DFT results

Formula  Symmetry  Case  Theory  Remark  Quadrupole coupling eQVzz/h of ⁶⁹Ga [MHz]  Net spin on the atom (in its Voronoi cell) [electrons]
wurtzite GaN  -  missing N atom, charge +2, spin 1/2, about C3v symmetry, nucleus: Ga with 4 N at 1.93 to 1.98 Å, 3.05 Å from the atom with the most spin, mean of 6 alike  DD-PBE0 on HSE06 geometries  this charge is never the stable one  12.7  0.004
beta-Ga2O3  -  gallium–oxygen divacancy (v_Ga–v_O), charge 0, spin 1/2, on the Ga site with 4 O at a mean 1.84 Å and the O site with 3 Ga at a mean 1.91 Å, about Cs symmetry, nucleus: Ga with 4 O at 1.82 to 1.87 Å, 4.29 Å from the atom with the most spin  PBEsol on HSE06 geometries  -  15.3  0.000
GaInO4Zn  P2/m  missing In atom, Ga and Zn ordered in rows, charge -2, spin 1/2, on the In site with 6 O at a mean 2.19 Å, about Cs symmetry, nucleus: Ga with 5 O at 1.87 to 2.19 Å, 3.7 Å from the atom with the most spin, mean of 2 alike  r2SCAN on HSE06 geometries  -  9.68  -0.001